We ran HSE06 (partly with r2SCAN force constants) + T-matrix and Boltzmann transport on F on C's site in 4H-SiC (P63mc) (4H polytype, hexagonal (h) C site, charge +1, F relaxed off the site, no free-carrier scattering, 1e20 defects/cm³) (remark: the same calculation in r2SCAN missed its lab check on dopants that give free carriers; the defect's scattering is probably a little low; from a small supercell, whose images affect the defect strongly) and found that its average phonon-defect scattering rate at 2 THz is 1.1 ns⁻¹, its average phonon-defect scattering rate at 3 THz is 8.8 ns⁻¹, its average phonon-defect scattering rate at 4 THz is 190 ns⁻¹, its average phonon-defect scattering rate at 6 THz is 170 ns⁻¹, its average phonon-defect scattering rate at 8 THz is 110 ns⁻¹ and its average phonon-defect scattering rate at 12 THz is 100 ns⁻¹.